Computed values

* cubic zirconium mononitride (110) surface, 9.8 Å film: PBE γ$_{surf}$ 2.50 J/m2
* ZnInAlO4 (R3m), neutral Zn vacancy, 49-atom cell: PBE mean radial displacement of the defect's first coordination shell (positive outward) 0.137 angstrom, largest atomic shift in the host crystal 0.158 angstrom